Q: What does hybrid DFT (HSE06) give for a cadmium-for-thallium substitution in rhombohedral S₃SeTaTl₃ (R3m) (1 of 12 replaced)?
A: The a-axis lattice constant is 10.97 angstrom, the lattice parameter c is 6.987 angstrom and the change in average atomic volume is -1.397 %.

Q: What does PET-MAD-S 1.6+D3(BJ) (machine-learned potential) give for a sheet of monoclinic AtBrMg (C2/m) (2L)?
A: The cleavage energy Ecl is 0.20 J/m^2.